Calculated properties

At the DFT-r2SCAN level, Ba1 O3 Pt1 (Pm-3m) shows a mass per unit volume of 9.39 g/cm3, a cohesive energy E_c of 4.76 eV atom⁻¹ and a density of states at the Fermi energy of 0.581 per eV per atom.

According to DFT-r2SCAN, C1 Si3 Ti5 (P6_3/mcm) has a formation energy of -0.9 eV atom⁻¹.